Calculated properties

Compound & Symmetry & System & Theory & Result & experiment \\
\hline
Cd1 Na2 O4 Si1 & Pc & - & r²SCAN & theoretical density 3.80 g/cc; signed distance to the hull of all other phases (positive above) 5 meV per atom; crystal binding energy relative to isolated atoms 4.62 eV/atom & - \\
Be4 K1 P3 & P$\bar{4}$3m & - & r²SCAN & theoretical density 1.99 g/cc; signed distance to the hull of all other phases (positive above) 255 meV per atom; crystal binding energy relative to isolated atoms 3.50 eV/atom; density of states at the Fermi level 0.24 per eV per atom & - \\
Fe3Ga2Te6 & P-3m1 & - & r²SCAN & theoretical density 5.91 g/cc; signed distance to the hull of all other phases (positive above) 139 meV per atom; crystal binding energy relative to isolated atoms 3.14 eV/atom; density of states at the Fermi level 0.07 per eV per atom & - \\
Ag1 Cl3 Rb1 & I4/mmm & - & HSEsol & theoretical density 3.87 g/cc; signed distance to the hull of all other phases (positive above) -18 meV per atom & - \\
Ga1 O2 Sc1 & P2$_{1}$/m & - & r²SCAN & theoretical density 4.14 g/cc; crystal binding energy relative to isolated atoms 5.73 eV/atom & - \\
Fe2 Ge3 Pd3 & P6$_{3}$/mcm & - & r²SCAN & theoretical density 9.58 g/cc; signed distance to the hull of all other phases (positive above) 61 meV per atom; crystal binding energy relative to isolated atoms 4.43 eV/atom; density of states at the Fermi level 0.23 per eV per atom & - \\
Cu3Si4CO12F2 & P-1 & - & r2SCAN+U+rVV10 & theoretical density 3.41 g/cc; signed distance to the hull of all other phases (positive above) 28 meV per atom & - \\
Cu1 Fe2 Hf5 & Cmcm & - & r²SCAN & theoretical density 12.42 g/cc; crystal binding energy relative to isolated atoms 5.66 eV/atom; density of states at the Fermi level 0.877 per eV per atom & - \\
Ag1 Mg3 Sb3 & Cm & - & r2SCAN+rVV10 & theoretical density 5.16 g/cc; signed distance to the hull of all other phases (positive above) 26 meV per atom & - \\
Nb2Mo2C3 & C2/m & - & r²SCAN & theoretical density 8.10 g/cc; signed distance to the hull of all other phases (positive above) 41 meV per atom; crystal binding energy relative to isolated atoms 7.10 eV/atom; density of states at the Fermi level 0.47 per eV per atom & - \\
Sb1 Te2 & P$\bar{3}$m1 & - & r2SCAN+rVV10 & theoretical density 6.56 g/cc; crystal binding energy relative to isolated atoms 2.64 eV/atom; density of states at the Fermi level 0.678 per eV per atom & - \\
FeBr3 & R-3c & - & r2SCAN+U+rVV10 & theoretical density 4.82 g/cc; signed distance to the hull of all other phases (positive above) 85 meV per atom & FeBr3 (phase not stated): density 4.5 g/cm³ (298 K, hexagonal crystals) \\
AgVI3 & R3c & - & r2SCAN+U+rVV10 & theoretical density 5.80 g/cc; signed distance to the hull of all other phases (positive above) 78 meV per atom & - \\
Cu1 Nb1 Si1 & P4/nmm & nonmagnetic calculation & r2SCAN+rVV10 & theoretical density 7.38 g/cc; crystal binding energy relative to isolated atoms 5.78 eV/atom; density of states at the Fermi level 0.147 per eV per atom & - \\
Al1 Au5 Cu2 & Pbam & - & r²SCAN & theoretical density 15.11 g/cc; signed distance to the hull of all other phases (positive above) 11 meV per atom; crystal binding energy relative to isolated atoms 3.71 eV/atom; density of states at the Fermi level 0.28 per eV per atom & - \\
berlinite (AlPO4) & P3221 & - & r2SCAN+rVV10 & theoretical density 2.69 g/cc; signed distance to the hull of all other phases (positive above) -66 meV per atom; crystal binding energy relative to isolated atoms 6.00 eV/atom & density 2.57 g/cm³ (berlinite) \\
CaSc2GaZrN5 & P3m1 & - & r²SCAN & theoretical density 4.89 g/cc; signed distance to the hull of all other phases (positive above) 77 meV per atom; crystal binding energy relative to isolated atoms 5.89 eV/atom & - \\
As1 Co4 Mn2 Sb1 & P4/mmm & - & r²SCAN & theoretical density 8.96 g/cc; signed distance to the hull of all other phases (positive above) 40 meV per atom; crystal binding energy relative to isolated atoms 4.01 eV/atom; density of states at the Fermi level 0.22 per eV per atom & - \\
Mg1 Se2 V1 & R$\bar{3}$m & - & r²SCAN & theoretical density 4.92 g/cc; signed distance to the hull of all other phases (positive above) 62 meV per atom; crystal binding energy relative to isolated atoms 4.06 eV/atom & - \\
B1 S3 Sr1 & P$\bar{1}$ & nonmagnetic calculation & r²SCAN & theoretical density 2.57 g/cc; crystal binding energy relative to isolated atoms 4.59 eV/atom & - \\
B1 Sc2 & Pmmm & - & r²SCAN & theoretical density 3.19 g/cc; signed distance to the hull of all other phases (positive above) 88 meV per atom; crystal binding energy relative to isolated atoms 5.11 eV/atom; density of states at the Fermi level 0.73 per eV per atom & - \\
Ba2CuTe3 & P-1 & - & r²SCAN & theoretical density 5.33 g/cc; signed distance to the hull of all other phases (positive above) 33 meV per atom; crystal binding energy relative to isolated atoms 3.87 eV/atom; density of states at the Fermi level 0.11 per eV per atom & - \\
Ge1 O3 Sr2 & Pnma & - & r²SCAN & theoretical density 4.89 g/cc; crystal binding energy relative to isolated atoms 5.23 eV/atom & - \\
C21 N1 & P$\bar{1}$ & - & r²SCAN & theoretical density 2.20 g/cc; signed distance to the hull of all other phases (positive above) 43 meV per atom; crystal binding energy relative to isolated atoms 7.44 eV/atom & - \\
Mg3 Mn1 O5 V1 & Cm & - & r2SCAN+U & theoretical density 4.39 g/cc; signed distance to the hull of all other phases (positive above) 38 meV per atom & - \\
Ge1 O6 Sn2 & Pbcn & - & r2SCAN+rVV10 & theoretical density 6.91 g/cc; signed distance to the hull of all other phases (positive above) 45 meV per atom; crystal binding energy relative to isolated atoms 5.01 eV/atom & - \\
Ge2 Mg1 Se5 & P$\bar{1}$ & - & r2SCAN+rVV10 & theoretical density 4.57 g/cc; signed distance to the hull of all other phases (positive above) 88 meV per atom; crystal binding energy relative to isolated atoms 3.45 eV/atom & - \\
As1 Ca1 Na1 & P$\bar{6}$2m & - & r²SCAN & theoretical density 3.15 g/cc; signed distance to the hull of all other phases (positive above) 27 meV per atom; crystal binding energy relative to isolated atoms 3.04 eV/atom & - \\
O5 Ru2 Zn1 & Cc & - & r²SCAN & theoretical density 6.73 g/cc; signed distance to the hull of all other phases (positive above) 89 meV per atom; crystal binding energy relative to isolated atoms 4.75 eV/atom & - \\
O4 Ta1 Ti1 & P$\bar{1}$ & - & r2SCAN+U & theoretical density 7.09 g/cc; signed distance to the hull of all other phases (positive above) -45 meV per atom & - \\
Ni1 Ti1 W2 & F$\bar{4}$3m & - & r²SCAN & theoretical density 13.41 g/cc; signed distance to the hull of all other phases (positive above) 241 meV per atom; crystal binding energy relative to isolated atoms 6.30 eV/atom; density of states at the Fermi level 0.97 per eV per atom & - \\
In & Cmcm & - & r²SCAN & theoretical density 7.10 g/cc; crystal binding energy relative to isolated atoms 2.41 eV/atom; density of states at the Fermi level 0.397 per eV per atom & In (distorted ccp, I4/mmm): density 7.31 g/cm³; In (tetragonal, I4/mmm): cohesive energy 2.52 eV per atom \\